Calculations on the W-O pair (W on Ru's site and interstitial O) in Ru [P63/mmc] (96-site supercell, 1.90 Å apart, sharing no host neighbours, O beside 3 Ru) with r²SCAN yield a shortest oxygen-ruthenium distance of 1.91 Å.